Calculated properties

[HSE06 + transition-state theory with a kT/h prefactor] an N dangling bond (backed by two Si) near the interface of Si3N4 on Si(001), 3.0 Å into the amorphous Si3N4 from interface 1, total charge 0, reaction: N-H + H′2 → N-H′ + HH′ (remark: one path at one site in one model; not checked against measurements): log10 of the zero-point-energy-corrected forward reaction frequency in Hz (s⁻¹) at 125 °C = -12.8, log10 of the zero-point-energy-corrected forward reaction frequency in Hz (s⁻¹) at 400 °C = -2.1
[transition-state theory on PBEsol with r2SCAN+rVV10's prefactor] single Ni adatom at a close-packed step of Au(100) (remark: the same calculation in r2SCAN+rVV10 missed its lab check on barriers): hopping rate per path along the step edge, at its foot, at 25 °C = 5.0 s⁻¹, hopping rate per path along the step edge, at its foot, at 100 °C = 1300 s⁻¹, hopping rate per path along the step edge, at its foot, at 250 °C = 740000 s⁻¹, hopping rate per path along the step edge, at its foot, at 400 °C = 2.5e+07 s⁻¹
[LAK on r2SCAN geometries] amorphous mixed oxide of indium, gallium and zinc in the atomic proportions 1:2:1, O atom (bonded to 1 In, 1 Ga and 1 Zn; 3.27 Å from the defect) at an O vacancy (charge 0; the missing O was bonded to 2 In and 1 Ga; nearest metals Zn at 1.5 Å, Ga at 1.8 Å, In at 2.2 Å, In at 2.4 Å and In at 3.7 Å) (remark: such values missed their lab check; a learned potential made the glass): ¹⁷O NMR quadrupolar coupling parameter C_Q = 4.92 MHz
[r2SCAN+rVV10] amorphous GeS2, one CO2 molecule, at one cell's bottleneck, centred 2.53 Å from the nearest atom of the undisturbed glass, closest contact O to S 2.82 Å, at the transition state (remark: a learned potential made the glass): 7th highest harmonic frequency of the guest (host atoms fixed) = 140 cm⁻¹, 8th highest harmonic frequency of the guest (host atoms fixed) = 60 cm⁻¹
[harmonic transition-state theory on r2SCAN+rVV10//rev-vdW-DF2] decomposition of N₂H₄* into NH₂NH* and H* over Rh(111) with MeCp preadsorbed at 1.9 × 10¹⁴ cm⁻², lateral cell area: 1.57 nm² (remark: the same calculation in rev-vdW-DF2 missed its lab check on clean surfaces' barriers; any barrier to entering the layer is left out; the slab's lower magnetic state isn't used): log₁₀ of the reaction probability per gas-surface collision at 300 °C, without blocking by the layer = 0.0
[ωB97M-V/SMD//B3LYP-D4] third transition state in the aqueous cleavage of the Si-O bond of Si(OH)F2-OSi(OH)3 (a cluster model of SiO2) by two HF, 3 further explicit waters, etchant at 1 mol/L, its parts already together, associative path; at this point: Si-F forms and H transfer: Si-O Wiberg bond order (bond to the leaving group) = 0.64, IAO net charge q(Si) of the central atom = 2.01 e, IAO charge on the leaving O = -1.03 e, bond order (Wiberg) of the nascent Si–F bond = 0.11
[HSE06 ΔSCF on r2SCAN geometries] beta-Ga2O3 (C2/m), Ge on Ga's site next to interstitial H, charge 0, on the Ga site with 4 O at 1.84 to 1.87 Å, atom: O with 3 Ga at 1.85 to 1.95 Å, 2.3 Å from the defect (remark: such values missed their lab check): O 1s BE shift referenced to the same crystallographic site in the pristine host = -0.23 eV, O 1s BE shift referenced to the mean over O sites in the pristine host = -0.46 eV
[HSE06] wurtzite GaN (P63mc), Fe on Ga's site next to interstitial H, in its lowest form at each charge (remark: not checked against measurements): E(+1/0) - E_VBM = 1.40 eV, dε(+1/0)/dP, referenced to the VBM = 3 meV/GPa, pressure coefficient of the depth of the (+1/0) charge transition level below the conduction band edge = 36 meV/GPa
[PBEsol] bare Ru(0001) surface, band of the rock of CH3 bonded to In (the lower in wavenumber of 2 such; 3 modes per cell) at the reacting site after the step InMe3 → InMe2* + Me*, A_cell = 1.0 nm² (remark: such values missed their lab check in r2SCAN+rVV10; the product may have lower forms): intensity-weighted band centre (harmonic) = 638 cm⁻¹
[r2SCAN+rVV10] amorphous InGaZnO4 with 6.9 OH per nm², band of the rock of CH3 bonded to Al (the higher in wavenumber of 2 such; 2 modes per cell) at the reacting site before the step O-H* + O-AlMe2* → (O)2AlMe* + CH4 (earlier: AlMe3 monomer binds at O-H and loses Me as CH4), 1.2 nm² cell (remark: not checked against measurements; one small patch, and a learned potential made the glass; noisy force constants): surface-normal component of the infrared intensity per cell = 27 km/mol
[HSE06 on r2SCAN geometries] amorphous In2O3, O atom (bonded to 4 In; 3.87 Å from the defect) at interstitial H (charge -1; as a hydroxyl; nearest metals In at 2.6 Å, In at 2.7 Å, In at 2.8 Å, In at 3.5 Å and In at 3.6 Å) (remark: such values missed their lab check; a learned potential made the glass; the structure isn't a minimum in HSE06; it may ionize in a larger cell; metals trap two of the electrons, and in HSE06 such forms are almost never as stable as charge +1; includes a lasting rearrangement of the glass): ¹⁷O NMR quadrupolar coupling parameter C_Q = 2.65 MHz
[r2SCAN on r2SCAN+rVV10 geometries] a-TeO₂, reaction Te-O + H2O → Te-OH + H-O of one molecule with one Te-O bond, attack on the Te of an TeO4 unit at one 2.13 Å bond chosen for a low saddle point, leaving O shared by 2 Te with a bridging angle of 112° (remark: not checked against measurements; a learned potential made the glass; other bonds change too): energy of the pre-reaction complex relative to the gas-phase molecule and the bare glass = -0.37 eV
[PBEsol on HSE06 geometries] baddeleyite (zirconium dioxide), nearest-neighbor Cl_O–N_O pair, charge +3, spin 1/2, on the O site with 3 Zr at a mean 2.09 Å and the O site with 3 Zr at a mean 2.09 Å, about C1 symmetry, nucleus: Zr with 7 O at 2.03 to 2.28 Å, 3.1 Å from the atom with the most spin (remark: the isotropic part lacks core polarization): ⁹¹Zr anisotropic hyperfine coupling constant b (A∥ = a + 2b) = -3.61 MHz
[PBEsol] bare Mo(110) surface, band of the symmetric Mo-C stretch of C bonded to three Mo and O (one mode per cell) at the reacting site after the step W(CO)6 → W(CO)5* + CO*, A_cell = 1.1 nm² (remark: the product may have lower forms): avg. bond length (stretching bonds) = 2.092 Å
[HSE06] o-hafnia (Pca2₁), nearest-neighbor Sr_Hf–V_O pair, most favourable atomic arrangement for each defect charge (remark: not checked against measurements): E(0/-1) - E_VBM = 4.29 eV, dε(0/-1)/dP, referenced to the VBM = 1 meV/GPa, pressure coefficient of the depth of the (0/-1) charge transition level below the conduction band edge = 7 meV/GPa
[HSE06] Pb₂ZrTiO₆ (PZT 50/50) (R3m), Ni_Zr (remark: this charge state isn't settled): nearest-neighbour Ni–O distance, charge state -3 = 2.00 Å, Ni dopant offset from the lattice site at q = -3 = 0.13 Å, nearest-neighbour Ni–O distance, charge state -4 = 1.82 Å, Ni dopant offset from the lattice site at q = -4 = 1.19 Å
[rev-vdW-DF2] β-Si₃N₄(0001) with 6.0 NH₂/nm² and 6.0 NH/nm², band of the antisymmetric Si-N stretch of NH bonded to two Si (3 modes per cell) at the reacting site before the step N-H* + HfI4 → N-HfI3* + HI, A_cell = 1.5 nm² (remark: such values missed their lab check in r2SCAN+rVV10; less sure, as it couples to atoms that were held): intensity-weighted band centre (harmonic) = 928 cm⁻¹
[HSE06 on r2SCAN geometries] cubic BN (F-43m) with a 1.56% Zn fraction on the B sublattice (1.3×10²¹ cm⁻³), periodic dopants in the neutral charge state, lattice vectors of the r2SCAN-relaxed undoped host, spin-orbit effects omitted (remark: not checked against measurements; unreliable, as the coarse k-mesh may polarize the carriers falsely; its carriers are neither clearly free nor bound): CBM spin splitting (minority − majority) = 0.005 eV
[HSE06+D3(BJ)//r2SCAN+rVV10] one Au atom adsorbed on a monolayer of h-BN (remark: the same calculation in r2SCAN+rVV10 missed its lab check on metal adatoms): adsorption energy relative to the free atom (negative = bound) = -0.322 eV
[r2SCAN] wurtzite zinc oxide (P6₃mc), nearest-neighbor N_O–V_Zn pair, charge +1, C1 symmetry, local vibrational mode: the 2nd highest of 3, in a phonon gap (remark: its lab check passed, but had no case like this; the defect's name may not fit its relaxed structure): harmonic vibrational wavenumber = 342 cm⁻¹, harmonic wavenumber after ¹⁶O → ¹⁸O isotopic substitution of one oxygen atom 1.24 Å from the defect's nitrogen = 341 cm⁻¹
[harmonic transition-state theory on RPBE//rev-vdW-DF2] reaction Ru(chd)(CO)* → Ru(chd)* + CO* on Al/Ru-terminated RuAl(110), chd: 1,3-cyclohexadiene: log10 k_fwd (s⁻¹) at 200 °C = 10.9, log10 k_fwd (s⁻¹) at 300 °C = 11.4, log10 k_fwd (s⁻¹) at 400 °C = 11.7, log10 of the reverse rate constant in s⁻¹ at 300 °C, per site at unit coverages = 6.5
[r2SCAN-D4/SMD//B3LYP-D4] aqueous etching of the Si-P bond in a Si(OH)₃-PH₂ cluster modelling P-doped silicon by anionic HF₂⁻, associative pathway, 3 additional explicit waters, etchant concentration 1 mol/L (remark: this method missed its lab check): ΔGRC relative to isolated reactants (T = 25 °C) = 0.1 kJ mol⁻¹, G(TS1) − G(separated reactants) for Si–F formation at 25 °C = 47.0 kJ mol⁻¹, free energy of intermediate 1 (adduct) at 25 °C with respect to the separated reactants = 25.5 kJ mol⁻¹, Gibbs energy of the Si–P cleavage transition state (TS2) at 25 °C measured from the reactants at infinite separation = 37.3 kJ mol⁻¹, relative Gibbs energy ΔG of INT2 (bond cleaved, incoming group bound to the central atom, 25 °C, separated reactants as zero) = 13.9 kJ mol⁻¹, relative Gibbs energy of the third transition state (hydrogen transfer, 25 °C, separated reactants = 0) = 11.7 kJ mol⁻¹
[BEEF-vdW on rev-vdW-DF2 geometries] clean (101̄0) facet of AlN, ordered monolayer of the sulfonic acid C12H26O3S (R-SO3H → RSO3* + H*, R = dodecyl, H* on a surface anion) (remark: not checked against measurements; a small difference, which magnifies errors): incremental reaction energy per added molecule (2.59 → 3.24 nm⁻², negative if exothermic) = -5.8 eV, incremental reaction energy per added molecule (3.24 → 4.32 nm⁻², negative if exothermic) = -2.8 eV
[HSE06] 4H-silicon carbide, nearest-neighbor C_Si–Cl_C pair, C at the h site, Si at the k site, total moment 1 μB for q = +2 and 0 μB for q = +1, metastable geometry for q = +2 (remark: such energies were too low in their lab check): classical (Franck-Condon) emission energy for radiative electron capture at charge +2 = 0.75 eV, E_abs for electron photoemission to the conduction band from q = +1 (vertical) = 1.83 eV, vertical transition energy for radiative hole capture, initial charge state +1 = 1.31 eV, vertical valence-band-to-defect transition energy, initial charge +2 = 2.39 eV
[HISS] regular O atom near the interface of Al2O3 on As-terminated In0.5Ga0.5As(001), 1.0 Å into the amorphous Al2O3 from interface 1, the upper As-terminated (001) face of In0.5Ga0.5As against Al2O3, total charge +1, reaction: H in a bond of the channel → H on the interface's O (remark: one path at one site in one model; not checked against measurements): forward reaction barrier = 0.88 eV, reverse activation energy = 0.63 eV, reaction energy (negative = exothermic) = 0.25 eV
[optB88-vdW//rev-vdW-DF2] reaction Ir(acac)(CO)2(g) + B2H6(g) → Ir(s) + 3/2 C2H4(g) + 4 CO(g) + 1/2 H2(g) + 2 BH3(g), acac: acetylacetonate (remark: this method missed its lab check, putting depositions too far uphill): electronic energy change of the reaction, ΔE = 6.62 eV, reaction free energy at 200 °C with each gas at 1 bar = 1.65 eV, reaction free energy at 300 °C with each gas at 1 bar = 0.75 eV, reaction free energy at 400 °C with each gas at 1 bar = -0.15 eV
[r2SCAN+rVV10 on r2SCAN geometries] added nickel atom in amorphous SiOₓ at x = 1.5, electron chemical potential at midgap (remark: not checked against measurements; the glass is a bond-switching model): equilibrium charge state = 0.00 e
[transition-state theory with Eckart tunneling on PBE0-D3(BJ)//ωB97X-D3(BJ)] reaction of Ta(CH₃)Cl₂F₂ with HF to form TaCl₂F₃ and CH₄ in the gas phase (remark: the same calculation in ωB97M-V missed its lab check on rates): log₁₀ of the second-order rate constant (cm³ molecule⁻¹ s⁻¹) in the infinite-pressure limit at 100 °C = -15.7, log₁₀ of the second-order rate constant (cm³ molecule⁻¹ s⁻¹) in the infinite-pressure limit at 200 °C = -15.3, log₁₀ of the second-order rate constant (cm³ molecule⁻¹ s⁻¹) in the infinite-pressure limit at 300 °C = -15.0, log₁₀ of the second-order rate constant (cm³ molecule⁻¹ s⁻¹) in the infinite-pressure limit at 400 °C = -14.8
[PBEsol on r2SCAN geometries] InP(110) surface without adsorbates, recoil ejection of P from the surface, θ = 50° from the outward normal, φ random over open azimuths, P with 3 P-In surface bonds sitting 0.01 Å beneath the highest atom, 1.47 nm² cell, T = 0 K (remark: not checked against measurements): unrelaxed removal energy of neutral P (all atoms fixed) = 5.66 eV
[RPBE on rescaled r2SCAN geometries] TiSi (titanium monosilicide) (Pnma), freestanding 2.93-nm-thick (100)-oriented thin film, 36 atomic planes, Ti termination top and bottom, bulk-truncated d12(Ti–Si) = 0.86 Å, 300 K, I ∥ [010] (remark: not checked against measurements): width-normalized ballistic conductance at ΔEF = -0.2 eV = 11.9 G₀/nm, width-normalized ballistic conductance at ΔEF = -0.1 eV = 9.69 G₀/nm, width-normalized ballistic conductance at ΔEF = +0.1 eV = 8.29 G₀/nm, width-normalized ballistic conductance at ΔEF = +0.2 eV = 10.0 G₀/nm
[r2SCAN] amorphous In-Zn mixed oxide with a molar In-to-Zn ratio of 2:1, Zn atom (bonded to 4 O and 1 H; to 5 O without the defect; 2.15 Å from the defect) at an O vacancy holding one H (charge -1; as H on metal; the missing O was bonded to 2 In and 2 Zn; nearest metals Zn at 1.8 Å, In at 1.8 Å, Zn at 2.3 Å, In at 2.3 Å and Zn at 3.3 Å) (remark: such values missed their lab check; a learned potential made the glass; the structure isn't a minimum in HSE06; it may ionize in a larger cell; metals trap two of the electrons, and in HSE06 such forms are almost never as stable as charge +1): C_Q(⁶⁷Zn) = 24.4 MHz, quadrupole asymmetry parameter η = 0.36
[G0W0@ωB97X-D3(BJ)//ωB97X-D3(BJ)] gaseous Y(NMe2)2(OH), name: bis(dimethylamido)(hydroxo)yttrium (remark: not checked against measurements): binding energy of occupied level 13, counted from the highest, with levels of like energy grouped = 19.4 eV, binding energy of occupied level 14, counted from the highest, with levels of like energy grouped = 22.4 eV, binding energy of occupied level 15, counted from the highest, with levels of like energy grouped = 26.5 eV, binding energy of occupied level 16, counted from the highest, with levels of like energy grouped = 28.3 eV, binding energy of occupied level 17, counted from the highest, with levels of like energy grouped = 31.5 eV, binding energy of occupied level 18, counted from the highest, with levels of like energy grouped = 32.0 eV